Computed values

Crystal	Space group	System	Theory	Result
BaCaW2O8 (barium calcium tungsten oxide)	I-4m2, tetragonal	with the lattice vectors of BaSrW2O8	HSE06	calculated smallest direct gap 6.165 eV
WIn2BiO8 (tungsten indium bismuth oxide)	Cmmm, orthorhombic	-	LDA	D(E) averaged from about 0.4 eV below to about 0.4 eV above E_F 0.109 states/eV per atom
NbRuAs	F-43m	-	r2SCAN	m_h* (harmonic average over directions) 0.603 m_0; G_Hill 73.56 GPa; VRH-averaged elastic modulus E 196.4 GPa; elastic stiffness c11 278.2 GPa; elastic stiffness c12 158.2 GPa
Cd2In3AlO8	R-3m	-	r2SCAN	softest optical mode frequency at q = 0 (negative if unstable) 91.13 cm^-1; κ_l,avg (300 K) 13.06 W/(m K); phonon thermal conductivity perpendicular to the c-axis at 300 K 13.56 W/(m K); lattice thermal conductivity in the c direction at 300 K 12.05 W/(m K); lattice thermal conductivity (κ_xx + κ_yy + κ_zz)/3 at 300 K with one isotope per element 13.18 W/(m K)